Simulation summary

PtAl (space group P213), free-standing 4.88 nm thick (100) film, 40 atomic layers, both faces Al/Pt-terminated and cut 0.92 Å above the next Al/Pt layer, 300 K, current along the less conductive in-plane <100> axis
functional: RPBE on rescaled r2SCAN geometries
remark: not checked against measurements
ballistic-limit G/W: 11.2 G₀/nm
area-specific ballistic conductance G_bal/A: 0.175 ×10¹⁵ S/m²
ballistic conductance per unit area relative to bulk: 0.754
conductivity relative to bulk at the same constant relaxation time: 0.722

amorphous HfO2 with an OH coverage of 6.7 nm⁻², etch step *Hf + *OH + HCl(g) → *Hf-Cl + H2O(g) (HCl turning OH into H2O), 1.19 nm² cell
functional: HSE06-D3(BJ)//r2SCAN+rVV10
remark: not checked against measurements; a barrierless path may exist; a better way to the gas may need less; a higher saddle may lie on the way; a lower path may exist; one patch of a glass that a learned potential made; the saddle covers only a later part of the step
overall barrier including desorption (largest rise from any state to a later one): 1.06 eV

perovskite (SrHfO3)_8 cell with Zn occupying 1 and Nb occupying 2 of the Hf positions, lowest arrangement found, stress-free, space group P-1, pseudocubic axes a ≤ b ≤ c, single domain at 0 K and fixed strain
functional: r2SCAN+rVV10 with PBEsol's Born charges and ε∞
remark: not checked against measurements
large-signal permittivity along b over ±1 MV/cm: 37.4
induced dipole moment per unit volume along b in a 1 MV/cm field: 3.22 μC cm⁻²
energy storage density at 1 MV/cm along b: 1.60 J/cm³

a shorted capacitor of wurtzite Al0.67Sc0.33N (0001) between Ti-ended TiN(111) electrodes, 8 cation planes thick, ordered alloy with zigzag chains of the rarer cation, rock-salt TiN strained to fit the film, single domain, with Si in place of all the outermost cations at its top interface, polarized away from the top interface
functional: RPBE on r2SCAN+rVV10 geometries
remark: not checked against measurements; the electrode is strained by up to 5.6%; an interface reacted; carriers spilled into the film in r2SCAN+rVV10, so barriers and fields reflect a pinned band edge, not the interface
electron barrier shift ΔΦe at the upper interface (nonstoichiometric minus stoichiometric): -1.05 eV

diamond (C), substitutional sulfur impurity next to a substitutional sulfur impurity, charge -1, spin 1/2, about Cs symmetry, nucleus: S with 6 C at 1.66 to 2.10 Å and 1 S at 2.35 Å, part of the defect and with the most spin
functional: DD-PBE0 on HSE06 geometries
³³S nuclear quadrupole coupling constant: 32.0 MHz
∫(ρ↑ − ρ↓) dV over the atom's Voronoi cell: 0.277 electrons

the reaction HCOOH* → HCO* + OH* on Ir(211) precovered with 9.1 CO per nm², 1.09 nm² cell
functional: rev-vdW-DF2
remark: this method missed its lab check on clean surfaces' barriers
Ea from the adsorbed reactant: 1.20 eV
Ea,rev (from separately adsorbed products): 0.68 eV
transition-state level on the energy profile, with the gas-phase reactant as zero: 0.61 eV
transition-state energy relative to that on the clean surface, both referenced to the gas phase: 1.24 eV

clean GaN(10-10), intact adsorbed pyridine, coverage 1.01 per nm²
functional: r2SCAN on r2SCAN+rVV10 geometries
adsorbate-induced vacuum level shift relative to the adsorbate-free surface: -1.63 eV

α-cristobalite SiO2(101) surface with 4.9 single silanols/nm², etch step (*NH)SiF3 + HF(g) → *NH2 + SiF4(g) (HF breaking the last Si-N back bond), 1.63 nm² cell
functional: HSE06-D3(BJ)//r2SCAN+rVV10
remark: the reference surface relaxed to a lower form
calculated electronic band gap of the thin slab prior to the step, with surface states included: 7.24 eV
E_HOMO − E_vac of the slab before reaction: -8.71 eV
slab conduction band minimum (CBM) including surface states, relative to vacuum, before reaction: -1.46 eV
calculated thin-slab band gap including surface states after the reaction step and removal of any gaseous product: 6.18 eV
E_HOMO of the reacted slab (E_vac = 0, any gas product removed): -7.52 eV
slab LUMO energy vs. vacuum after reaction, with any gas-phase product removed: -1.34 eV

out-diffusion of oxygen at the (111) face of platinum, the most weakly bound atom of an adsorbed layer of 10.6 O atoms/nm² (5 per cell), with the others left on the surface, from its most stable site up to 2.15 Å deep to that on the surface
functional: BEEF-vdW on rescaled rev-vdW-DF2 geometries
remark: not checked against measurements; the layer reconstructs the surface, and other reconstructions may be lower
effective barrier for the overall process, ZPE not included: 0.87 eV

NO adsorbed on Ru(0001) precovered with 9.8 CO per nm², 1.02 nm² cell
functional: RPBE//rev-vdW-DF2
remark: the same calculation in rev-vdW-DF2 missed its lab check on clean surfaces
adsorbate binding energy (negative = attractive): -1.57 eV
weakening of adsorption relative to the clean surface (positive if weaker): 0.61 eV

amorphous In-Zn oxide (In:Zn = 2:1), O atom (bonded to 3 In; 2.75 Å from the defect) at an O vacancy holding one H (charge -1; as H on metal; the missing O was bonded to 3 In; nearest metals In at 1.7 Å, In at 2.3 Å, In at 2.5 Å, In at 3.0 Å and In at 3.0 Å)
functional: HSE06 on r2SCAN geometries
remark: such values missed their lab check; a learned potential made the glass; the structure isn't a minimum in HSE06; it may ionize in a larger cell; metals trap two of the electrons, and in HSE06 such forms are almost never as stable as charge +1
¹⁷O quadrupole coupling C_Q (eQV_zz/h): 5.61 MHz

amorphous phase of In-Ga-Zn-O with 4:1:1 cation stoichiometry, O atom (bonded to 4 In; 2.78 Å from the defect) at an O vacancy holding one H (charge +1; as H on metal; the missing O was bonded to 4 In; nearest metals In at 2.1 Å, In at 2.3 Å, In at 2.5 Å, In at 2.6 Å and Ga at 3.3 Å)
functional: DFT-r2SCAN
remark: not checked against measurements; a learned potential made the glass; without the cell's charged background, about 0.2 eV higher per unit of positive charge; with the core hole its sign may differ
initial-state O 1s core-level binding energy shift relative to the O average in the defect-free film: 0.18 eV
initial-state O 1s core-level binding energy shift relative to the same atom in the defect-free structure: 0.09 eV

amorphous phase of In-Ga-Zn-O with 1:4:1 cation stoichiometry, O atom (bonded to 3 In; 2.72 Å from the defect) at an O vacancy holding one H (charge -1; as H on metal; the missing O was bonded to 3 Ga; nearest metals Ga at 1.7 Å, Ga at 1.7 Å, Ga at 1.7 Å, Ga at 3.5 Å and Ga at 3.7 Å)
functional: DFT-r2SCAN
remark: such values missed their lab check; a learned potential made the glass; metals trap two of the electrons, and in HSE06 such forms are almost never as stable as charge +1
¹⁷O quadrupole coupling C_Q (eQV_zz/h): 5.84 MHz
EFG asymmetry parameter η: 0.28

interstitial O near the interface of ZrO2/SiO2 on Si(001), 2.3 Å into the amorphous SiO2 from interface 3, the second interface of SiO2 with ZrO2, bonded to 1 O + 1 Si at charge 0
functional: HISS
remark: one site in one model; shallow levels aren't counted
equilibrium charge state for any Fermi level position in the Si gap: 0.00 e

diamond cubic Si (space group Fd-3m), substitutional sulfur impurity next to a substitutional indium impurity, charge 0, spin 1/2, about C3v symmetry, nucleus: Si with 4 Si at 2.35 to 2.36 Å, 5.86 Å from the atom with the most spin, mean of 3 alike
functional: DD-PBE0 on HSE06 geometries
remark: probably depends on the cell's size
∫(ρ↑ − ρ↓) dV over the atom's Voronoi cell: 0.004 electrons

3-atom platinum nucleus on the clean RuAl(110) surface, lowest form found, unreacted with the surface
functional: DFT-PBEsol
remark: the same calculation in r2SCAN+rVV10 missed its lab check
energy released per atom when isolated adatoms aggregate into the cluster (positive if exothermic): 0.24 eV
binding energy of one atom to the rest of the adsorbed cluster, relative to an isolated adatom (positive if bound): 0.62 eV
energy per atom above the bulk-metal reference: 0.10 eV

WSi2 (space group I4/mmm), phosphorus interstitial defect, most stable site, P next to 4 Si and 3 W, host Si displaced off the lattice sites
functional: DFT-r2SCAN
remark: rough, from a coarse k-mesh
V_rel: 19.2 Å^3

Sr5Ti4O13 in the Ruddlesden-Popper structure with 2 substitutional Ba on the Sr sublattice per 2-formula-unit cell, lowest arrangement found, stress-free, space group Cc, the ideal Ruddlesden-Popper cell's axes a ≤ b
functional: DFT-PBEsol
remark: not checked against measurements
a-axis length: 3.912 Å
unit-cell dimension b: 3.912 Å
lattice constant c: 35.930 Å
volume per formula unit: 274.94 Å^3
average cation–anion–cation bond angle between linked octahedra: 176.7 °

CH3CHCH adsorbate on D0₂₃-type ZrAl3(110), Al termination
functional: r2SCAN+rVV10//rev-vdW-DF2
remark: the same calculation in rev-vdW-DF2 missed its lab check
formation energy referenced to gas-phase CH4 and H2: 2.54 eV

the reaction Rh(CH2CHCH2)3(g) + 17/2 O3(g) → Rh(s) + 9 CO2(g) + 15/2 H2O(g)
functional: optB88-vdW//rev-vdW-DF2
remark: this method missed its lab check, putting depositions too far uphill
ΔEel for the reaction: -65.93 eV
ΔG_rxn (200 °C, each gas at 1 bar): -70.13 eV
ΔG_rxn (300 °C, each gas at 1 bar): -71.08 eV
ΔG_rxn (400 °C, each gas at 1 bar): -72.03 eV

Cl dopant at the O site of amorphous Ga-Zn-O with cation ratio Ga:Zn = 2:1, Fermi level at the conduction band minimum, against ½Cl2 and ½O2
functional: DFT-HSE06
remark: a learned potential made the glass; not checked against measurements; some of its traps are shallow in r2SCAN, and may ionise in a larger cell
std. dev. of formation energy over sites, q = -1: 0.47 eV

amorphous gallium zinc oxide with an atomic Ga:Zn ratio of 1:1, Zn atom (bonded to 5 O; to 4 O without the defect; 2.38 Å from the defect) at interstitial H (charge -1; as a hydroxyl; nearest metals Zn at 2.4 Å, Zn at 2.5 Å, Ga at 2.6 Å, Ga at 2.8 Å and Zn at 3.0 Å)
functional: DFT-r2SCAN
remark: such values missed their lab check; a learned potential made the glass; metals trap two of the electrons; includes a lasting rearrangement of the glass
⁶⁷Zn quadrupole coupling C_Q (eQV_zz/h): -21.3 MHz
EFG asymmetry parameter η: 0.66

(111)-oriented CoSi2 with a bare surface ending in the atomic planes Si, Co, Si, surface Si atom (bonded to 3 Co and 3 Si, and to C of the adsorbate; level with the adsorbate-free surface's top heavy atom) beside reacted AlMeCl2 (split into AlCl2 (on Co) and CH3 (on Si)), coverage 0.91 per nm²
functional: r2SCAN ΔSCF on r2SCAN+rVV10 geometries
remark: its lab check passed, but had no case like this; other products may be lower
binding energy of the Si 2p3/2 photoemission line (zero at the Fermi level, calibrated using one measured line): 98.94 eV
ΔEB(Si 2p3/2) relative to the substrate line: -0.45 eV
Si 2p3/2 BE shift from the substrate line (initial-state part only): -0.46 eV
core-hole screening contribution to the Si 2p3/2 BE shift relative to the substrate signal: 0.01 eV

CoAl (space group Pm-3m), in compression along [110], other stresses relaxed
functional: DFT-r2SCAN
remark: run without spin, though a magnetic state lies lower at the highest stress
compressive Cauchy stress at a compressive strain of 0.8%: 2.87 GPa
compressive Cauchy stress at a compressive strain of 2%: 7.25 GPa
compressive Cauchy stress at a compressive strain of 4%: 14.5 GPa
compressive Cauchy stress at a compressive strain of 6%: 21.3 GPa
compressive Cauchy stress at a compressive strain of 8%: 27.2 GPa
compressive Cauchy stress at a compressive strain of 10%: 32.0 GPa

freestanding 6-cation-layer (100) slab cleaved from bulk C2/m β-Ga2O3, indexed on a 12.2 × 3.0 × 5.8 Å cell, 2×1 cell, bare, doped with 1 Sc for Ga per 35 Å² cell, dopants in the middle layers
functional: r2SCAN+rVV10
remark: not checked against measurements
solution energy (taking up bixbyite Sc2O3 and giving off β-Ga2O3): 0.336 eV per Sc
size of the change in the vacuum-level discontinuity caused by doping: 0.16 eV

the second transition state in the aqueous cleavage of the Hf-O bond of Hf(OH)3-OHf(OH)3 (a cluster model of HfO2) by HF2⁻ with NH4⁺, 3 further explicit waters, etchant at 1 mol/L, its parts already together, a path on which the metal first binds the new group; at this point: Hf-F forms
functional: B3LYP-D4/C-PCM
interatomic distance r(Hf-O) for the bond to the departing group: 2.177 Å
imag. freq. (abs. value): 97 cm-1
bond-forming Hf–F distance: 2.825 Å
∠(incoming group···central atom–leaving group): 62 °

clean Co(0001), C atom (bonded to H and 2 C, and to Co of the surface; one of 4 alike) of intact adsorbed CoCp2, coverage 1.19 per nm²
functional: PBEsol ΔSCF on r2SCAN+rVV10 geometries
remark: not checked against measurements; partly dissociated, with a bond stretched by over 18%; at best metastable, as a reacted form is lower
C 1s BE shift from C with 4 bonded H neighbors in CH4 vapor (WF of the adsorbate-free surface added): -1.84 eV

interstitial Zr in amorphous WSi2, relaxed from the largest voids, mean over sites
functional: RPBE on r2SCAN geometries
remark: not checked against measurements; a learned potential made the glass; the glass settled further at some sites
dissolution energy relative to bulk Zr: -1.10 eV

shorted MIM structure with TiC(001) plates and a (001)-oriented P4mm PbZr0.5Ti0.5O3 insulator, 16 cation planes thick, ending in (Zr,Ti)O2 below and PbO above, ordered alloy, rock-salt TiC strained to fit the film, abrupt single-domain model, polarized toward the top interface
functional: TASK on r2SCAN+rVV10 geometries
remark: not checked against measurements; the electrode is strained by up to 7.7%; carriers spilled into the film in r2SCAN+rVV10, so barriers and fields reflect a pinned band edge, not the interface
electric field in the film perpendicular to the interfaces (positive in the polarisation direction): -4.7 MV/cm

bare Mo(110), band of the rock of CH3 bonded to Mo and Si (the 3rd highest in wavenumber of 3 such; one mode per cell) at the reacting site after the step SiMe3(NMe2) → SiMe3* + NMe2*, 1.1 nm² cell
functional: DFT-PBEsol
remark: not checked against measurements; the product may have lower forms
integrated IR absorption intensity per cell, polarised along the surface normal: 0.0 km/mol

diamond-cubic Ge, substitutional nitrogen impurity next to a substitutional gallium impurity, at the measured lattice, charge -1, spin 1/2, about C3v symmetry, nucleus: Ge with 4 Ge at 2.44 to 2.50 Å, 2.5 Å from the atom with the most spin, mean of 6 alike
functional: DFT-HSE06
remark: the cell is far too small for this state; sensitive to the k-mesh; rough, as it's sensitive to the k-mesh; the isotropic part lacks core polarization
a_iso(⁷³Ge): -13.6 MHz
⁷³Ge axial hyperfine parameter b (defined by A∥ = a + 2b): -0.70 MHz

SiH2(NEt2)2 adsorbed on bare Pd(111), coverage 0.61 per nm², reacted: split into SiC8H21N2 (on Pd) and H (on Pd), 1 Si-H bond opened
functional: vdW-DF2
remark: the same calculation in r2SCAN+rVV10 missed its lab check; other products may be lower
reactive adsorption energy E_ads vs. gas-phase adsorbate (more negative = stronger binding): -1.88 eV